Computed values

When the F_N-Ca_Ga complex in hexagonal GaN (charge 0, spin 1/2, about C1 symmetry, nucleus: Ga with 3 N at 1.96 Å, with the most spin) is calculated with DD-PBE0 on HSE06 geometries (remark: this charge is never the stable one; the isotropic part lacks core polarization), the gallium-69 contact hyperfine constant is 2061 MHz and the ⁶⁹Ga anisotropic hyperfine parameter b (A∥ = a + 2b) is 96.0 MHz.
We ran HSE06 on the Rh_Ga defect in beta-Ga2O3 (C2/m) (charge +2, spin 1, on the Ga site with 6 O at a mean 2.00 Å, about Cs symmetry, nucleus: Ga with 4 O at 1.81 to 1.91 Å, 3.38 Å from the atom with the most spin, mean of 2 alike) (remark: the isotropic part lacks core polarization) and found that its gallium-69 contact hyperfine constant is -11.1 MHz and its ⁶⁹Ga anisotropic hyperfine parameter b (A∥ = a + 2b) is 1.20 MHz.
When O on P's site next to a vacancy of Ga in zinc-blende GaP (F-43m) (charge 0, spin 1, about C3v symmetry, nucleus: Ga with 4 P at 2.34 to 2.37 Å, 2.34 Å from the atom with the most spin, mean of 3 alike) is calculated with HSE06 (remark: the isotropic part lacks core polarization), the gallium-69 contact hyperfine constant is -23.4 MHz and the ⁶⁹Ga anisotropic hyperfine parameter b (A∥ = a + 2b) is 0.84 MHz.
We ran DD-PBE0 on HSE06 geometries on Ga on Al's site next to Ga on Al's site in alpha-Al2O3 (R-3c) (charge -1, spin 1/2, about C1 symmetry, nucleus: Ga with 4 O at 1.98 to 2.27 Å, part of the defect and with the most spin) (remark: this charge is never the stable one; the isotropic part lacks core polarization) and found that its gallium-69 contact hyperfine constant is 9332 MHz and its ⁶⁹Ga anisotropic hyperfine parameter b (A∥ = a + 2b) is 4.20 MHz.